Calculated properties

| compound | symmetry | case | functional | remark | density of states within about 0.4 eV of the Fermi level [states/eV per atom] |
|---|---|---|---|---|---|
| Ta₂Si | I4/mcm, No. 140 | - | LDA | - | 0.605 |
| La2Pd5P2 | P4/mmm | - | HSE06 | - | 0.191 |
| SrMo2Si2C | P4/mmm | - | rev-vdW-DF2 | - | 0.478 |
| In₅NAs₃Sb | R3m, No. 160 | Te at the Sb position (Te_Sb), sublattice concentration 1/4 | vdW-DF3-opt2 | - | 0.108 |
| LaPdAl₁₁ | P1̄, No. 2 | neutral O in an interstitial position (Oᵢ), 26 atoms/cell | HSE06 | - | 0.321 |
| Ta4Nb2C3 | P31m | neutral Ta-on-Nb antisite, 27-atom cell | HSE06 | - | 0.197 |
| ZrPdSn | P63/mmc | neutral Sn vacancy, 36-atom cell | HSE06 | - | 0.381 |
| CuAl7 | Cm | Pb substituting for Al (next to 8 Al and 4 Cu), 1 in 42 | HSE06 | - | 0.304 |
| Ca₄Au₃Sb | I4/mmm, No. 139 | neutral antisite Sb on the Au sublattice (Sb_Au) (8-fold site), 32 atoms/cell | HSE06 | - | 0.313 |
| 1T-NbS₂ | P3̄m1, No. 164 | - | HSE06+D3(BJ) | - | 0.444 |
| Ca₃Ag₂Ga | P4/mmm, No. 123 | La at the Ca position (La_Ca) (next to 8 Ag), doped with 3.7% lanthanum | GAM | - | 0.765 |
| NbMo₇ | P4/mmm, No. 123 | Ti at the Mo position (Ti_Mo) (site 1 of 4), sublattice concentration 1/28 | HSE06 | - | 0.394 |
| K₃ZnF₆ | P1̄, No. 2 | - | PBEsol | - | 0.663 |
| Mg₂InBi | Pmmn, No. 59 | - | HSE06 | doubtful | 0.401 |
| BaTaO3 | Pm-3m | - | PBEsol+U | - | 0.231 |
| Ag₁₄GaGe | Amm2, No. 38 | neutral Ag vacancy defect (Vac_Ag) (site 7 of 7), 32 atoms/cell | LDA | - | 0.296 |